Computed values

When tetragonal Mg2ScNbO6 [P4/mmm] is calculated with PBE, the ΔHf is -2.43 eV atom⁻¹.
We ran RPBE on cubic ReRu [Pm-3m] (remark: doubtful: it includes the strain energy of another functional's geometry) and found that its ΔHf is 0.57 eV atom⁻¹.
We ran SCAN on orthorhombic AuGaAlSb3 [Imm2] (remark: doubtful: it includes the strain energy of another functional's geometry) and found that its ΔHf is -0.10 eV atom⁻¹.
We ran r2SCAN on KPb2Br5 [I4/mcm] and found that its ΔHf is -1.43 eV atom⁻¹.
When rhombohedral PbGeAs2 [R3m] is calculated with PBEsol+D3(BJ) (remark: doubtful: it includes the strain energy of another functional's geometry), the ΔHf is 0.26 eV atom⁻¹.
We ran rVV10 on trigonal ordered Bi2Se0.75Te0.25 [P3m1] and found that its ΔHf is -0.14 eV atom⁻¹.
When B2TaNbO8 [I-4m2] is calculated with PBEsol (remark: doubtful: it includes the strain energy of another functional's geometry), the ΔHf is -2.82 eV atom⁻¹.
When monoclinic Ti3WGe3Si5 [P2] is calculated with r2SCAN+rVV10 (remark: doubtful: it includes the strain energy of another functional's geometry), the ΔHf is -0.38 eV atom⁻¹.
We ran MACE-MPA-0 (machine-learned potential) on monoclinic ordered Si0.25Ge0.75 [Cm] and found that its ΔHf is 0.01 eV atom⁻¹.
When tetragonal KLaSn2O6 [P4/mmm] is calculated with PBE+D3(BJ) (remark: doubtful: it includes the strain energy of another functional's geometry), the ΔHf is -2.04 eV atom⁻¹.
When orthorhombic MgHf2O5 [Cmcm] is calculated with SevenNet-l3i5 (machine-learned potential), the ΔHf is -3.33 eV atom⁻¹.
We ran PET-OMat-S (machine-learned potential) on orthorhombic TiNiSi2 [Pmn21] and found that its ΔHf is -0.54 eV atom⁻¹.
We ran PBE on LaBaAlTiO6 [F-43m] and found that its ΔHf is -3.17 eV atom⁻¹.
We ran PBE on Sn4S3Se [Imm2] (remark: doubtful: it includes the strain energy of another functional's geometry) and found that its ΔHf is -0.43 eV atom⁻¹.
When tetragonal CoIrSi4 [P4/mmm] is calculated with PBE, the ΔHf is -0.47 eV atom⁻¹.
When monoclinic ordered Sn0.25Ge0.25Si0.5O2 [C2] is calculated with MACE-MPA-0 (machine-learned potential), the ΔHf is -2.30 eV atom⁻¹.
We ran PBE+U on BaNiV2O7 [Pmmn] and found that its ΔHf is -2.25 eV atom⁻¹.
We ran SevenNet-l3i5 (machine-learned potential) on rhombohedral ScBi2AlO6 [R3] and found that its ΔHf is -2.09 eV atom⁻¹.
We ran PBE on hexagonal CsLaHf2Se6 [P-6m2] (remark: doubtful: it includes the strain energy of another functional's geometry) and found that its ΔHf is -1.39 eV atom⁻¹.
We ran PBE on orthorhombic CoFe [Imma] (started as C2/m) and found that its ΔHf is -0.04 eV atom⁻¹.
We ran PBE on orthorhombic ordered Ta0.5Nb0.5C [Imm2] and found that its ΔHf is -0.22 eV atom⁻¹.
When MgSiO3 [Imm2] (started as Cm) is calculated with MS2, the ΔHf is -2.76 eV atom⁻¹. When MgSiO3 (α1) is measured, the formation enthalpy is -1548.9 kJ/mol, or -3.2107 eV/atom (298 K).
We ran MACE-MPA-0 (machine-learned potential) on hexagonal ordered PdPtGe0.5Si0.5 [P-6m2] and found that its ΔHf is -0.39 eV atom⁻¹.
We ran MACE-MPA-0+D3(BJ) (machine-learned potential) on Sn2GeSiO8 [C2] and found that its ΔHf is -1.96 eV atom⁻¹.
When K2ZrWCl6 [P-3m1] is calculated with r2SCAN (remark: doubtful: it includes the strain energy of another functional's geometry), the ΔHf is -1.51 eV atom⁻¹.
When rhombohedral ordered GaP0.5As0.25Sb0.25 [R3m] is calculated with MACE-MPA-0 (machine-learned potential), the ΔHf is -0.30 eV atom⁻¹.
When orthorhombic ordered Cd0.25Zn0.75S [Amm2] is calculated with PBEsol, the ΔHf is -0.74 eV atom⁻¹.
We ran r2SCAN on orthorhombic IrCoSi2 [Pmn21] and found that its ΔHf is -0.56 eV atom⁻¹.
We ran WC on cubic TiTaRu4 [F-43m] (remark: doubtful: it includes the strain energy of another functional's geometry) and found that its ΔHf is -0.08 eV atom⁻¹.
When a sheet of MgSiS3 is calculated with rev-vdW-DF2, the ΔHf is -0.68 eV atom⁻¹.
When tetragonal PbSi4C5 [I-4] is calculated with PBE (remark: doubtful: it includes the strain energy of another functional's geometry), the ΔHf is 0.14 eV atom⁻¹.
When hexagonal MgRh6P4 [P-6m2] is calculated with MACE-MPA-0 (machine-learned potential), the ΔHf is -0.75 eV atom⁻¹.